Computed values

At the rev-vdW-DF2 level, a 2D sheet of Nb<sub>2</sub>Sn<sub>3</sub>S<sub>6</sub>Se<sub>4</sub> [Cm] (1 monolayer) shows an ionization energy of 5.7 eV.

According to TM, a 2D sheet of Ta<sub>2</sub>Cr<sub>2</sub>O<sub>11</sub> [R-3m] (1 monolayer) has an ionization energy of 8.3 eV.

According to r2SCAN+D3(BJ), a 2D sheet of Mo<sub>2</sub>S<sub>3</sub>Se [Pmc2<sub>1</sub>] (2L) (remark: doubtful) has an ionization energy of 5.9 eV.

According to r²SCAN, the (001) surface of SrZnF4 [I41/a] (5.8 Å film) has an ionization energy of 8.3 eV.